Calculated properties

Si3CGe2 in I-4m2 / DFT (PBEsol) / cell parameter a: 3.621 Å / c-axis length: 15.66 Å / ρ: 3.904 g/cc / average nearest-neighbor distance: 2.191 Å
monoclinic AlInS$_3$ in Cm, no. 8 / DFT (PBE) / theoretical smallest direct gap: 1.939 eV